First-principles data

rev-vdW-DF2 predicts that the reaction Rh(acac)(cod)* → Rh(cod)* + acac* on Rh(111) precovered with 11.4 Al per nm² (1.57 nm² cell, acac: acetylacetonate, cod: 1,5-cyclooctadiene) (remark: this method missed its lab check on clean surfaces' barriers; a bond is so stretched that an adsorbate may be little more than its pieces; the layer has a lower arrangement that the search missed; the search may have missed a lower arrangement of the layer) has a reaction barrier measured from the adsorbed reactant of 0.08 eV.
r2SCAN+rVV10//rev-vdW-DF2 predicts that the reaction Al(N(CH3)2)3* → Al(N(CH3)2)2* + N(CH3)2* on Al/Ni-terminated NiAl(110) precovered with 3.0 (EtCp) per nm² (lateral cell area: 1.64 nm²) (remark: the same calculation in rev-vdW-DF2 missed its lab check on clean surfaces' barriers; it may split as it lands; the layer rearranges into a higher form than its reference, and a lower one may exist) has a reaction barrier measured from the adsorbed reactant of 1.91 eV.
optB88-vdW//rev-vdW-DF2 gives SiH$_2$Br$_2$* dissociation to SiH$_2$Br* and Br* on Mo/Si-terminated t-MoSi$_2$(110) (remark: the same calculation in rev-vdW-DF2 missed its lab check; it probably has a faster way to split; the saddle is mainly another motion than the bond's breaking) a reaction barrier measured from the adsorbed reactant of 0.20 eV and an energy of the activated complex relative to the reactant in the gas phase of -1.84 eV.
rev-vdW-DF2 gives the reaction Mo(CH2CHCH2)Cp(CO)2* → Mo(CH2CHCH2)(CO)2* + (Cp)* on Mo(110) precovered with 11.4 O per nm² (1.75 nm² cell) (remark: this method missed its lab check on clean surfaces' barriers; the layer rearranges into a higher form than its reference, and a lower one may exist; the layer has a lower arrangement that the search missed; a lower path may have been missed; only an estimate, as no saddle converged; DFT didn't follow the whole path) a reaction barrier measured from the adsorbed reactant of 3.32 eV.
optB88-vdW//rev-vdW-DF2 predicts that the SiH$_2$Cl$_2$* → SiH$_2$Cl* + Cl* step on NiSi(111) with Ni/Si termination and a dmap precoverage of 1.9 nm⁻² (1.54 nm² cell, dmap: 1-dimethylamino-2-propoxide) (remark: the same calculation in rev-vdW-DF2 missed its lab check on clean surfaces' barriers; an adsorbed state may be short-lived; only a state on top of the layer, and a chemisorbed one may have been missed; the layer has a lower arrangement that the search missed; the barrier may be too high, as the path starts above the reactants' lowest state; only an estimate, as no saddle converged) has a reaction barrier measured from the adsorbed reactant of 0.58 eV.
optB88-vdW//rev-vdW-DF2 gives the reaction SiH2SiH2* → 2 SiH2* on Sc/Si-terminated ScSi(010) (axes c < a < b) (remark: the same calculation in rev-vdW-DF2 missed its lab check) a reaction barrier measured from the adsorbed reactant of 0.78 eV.
r2SCAN+rVV10//rev-vdW-DF2 predicts that the reaction Ru(CH2CHCHCH2)(PhEt)* → Ru(PhEt)* + CH2CHCHCH2* on Ru(0001) precovered with 10.1 H per nm² (1.59 nm² cell, PhEt: ethylbenzene) (remark: the same calculation in rev-vdW-DF2 missed its lab check on clean surfaces' barriers; an adsorbate's ring lies on the surface, and has nearly left its metal; the barrier may be far too high, as the path may not begin at the reactant's lowest pose; the search may have missed a lower arrangement of the layer; the saddle is mainly another motion than the bond's breaking) has a reaction barrier measured from the adsorbed reactant of 1.84 eV.
r2SCAN+rVV10//rev-vdW-DF2 predicts that the H-transfer step from adsorbed CH$_3$CH$_2$CHC to the Ir(100) surface, CH$_3$CH$_2$CHC* → CH$_3$CHCHC* + H* (remark: the same calculation in rev-vdW-DF2 missed its lab check) has a reaction barrier measured from the adsorbed reactant of 0.53 eV.
rev-vdW-DF2 predicts that the reaction SiI3OC(CH3)(CHC(CH3)(O))* → SiI2OC(CH3)(CHC(CH3)(O))* + I* on Co/Si-terminated CoSi2(110) (remark: this method missed its lab check; a lower, chelated state may have been missed; the saddle has no imaginary mode on a rigid slab) has a reaction barrier measured from the adsorbed reactant of 0.21 eV.
optB88-vdW//rev-vdW-DF2 predicts that adsorbed CH$_2$NCCH splitting into adsorbed CHCN and CH$_2$ on the η2-CuAl(001) slab (Al/Cu-terminated, axes b < c < a) (remark: the same calculation in rev-vdW-DF2 missed its lab check) has a reaction barrier measured from the adsorbed reactant of 1.23 eV and an energy of the activated complex relative to the reactant in the gas phase of -2.39 eV.
optB88-vdW//rev-vdW-DF2 predicts that the reaction HfI4* → HfI3* + I* on Hf/N-terminated HfN(100) (remark: the same calculation in rev-vdW-DF2 missed its lab check) has a reaction barrier measured from the adsorbed reactant of 0.67 eV and an energy of the activated complex relative to the reactant in the gas phase of -4.30 eV.
optB88-vdW//rev-vdW-DF2 predicts that splitting of CHC(C)O* into CCO* + CH* on the mixed aluminum/ruthenium-terminated RuAl(110) surface (remark: the same calculation in rev-vdW-DF2 missed its lab check) has a reaction barrier measured from the adsorbed reactant of 0.14 eV.